crystal & symmetry & case & method & result & expt. \\
\hline
alpha-Li$_3$N & - & -2% (0001) biaxial strain & DFT (PBEsol) & lowest optical phonon frequency at Γ (imaginary shown as negative) -120.5 cm^-1; orientationally averaged electronic relative permittivity ε$_r$,∞ 5.958; n$_{avg}$ (long-wavelength limit, mean over directions) 2.441 & unstrained Li3N (P6/mmm): refractive index 2.12 (at 589 nm) \\
TiTcPtAl & F-43m & - & PET-OMat-S (machine-learned potential) & lowest optical phonon frequency at Γ (imaginary shown as negative) 188.8 cm^-1 & - \\